First-principles data

## Mg(Hf) substitutional point defect at the 180° domain wall with (010) wall plane in FE orthorhombic Pca2_1 HfO2, no sign change of the tetragonal X_2⁻ mode, polar layers in register, net charge -2, defect at fractional position (0, 0, 0) of the nonpolar parent, wall area 53 Å² per defect, wall migration by the shift-inside path (O stays in its cation tetrahedron)
PBEsol on r2SCAN+rVV10 geometries results
remark: not checked against measurements
barrier for the same area of wall without the defect: 0.234 eV